First-principles data

crystal; case; theory; remark; mean length of the stretching bonds [Å]
Q³ α-cristobalite SiO2(101) surface (4.9 SiOH nm⁻²); band of the Si-O stretch of OH bonded to Si (2 modes per cell) at the reacting site after the step Hf-O-H* + GaMe3 → Hf-O-GaMe2* + CH4 (earlier: HfCl4 binds at O-H and loses Cl as HCl, then H2O replaces the grafted group's Cl with OH, releasing HCl (three times)), simulation cell of 1.6 nm²; rev-vdW-DF2; the product may have lower forms; 1.628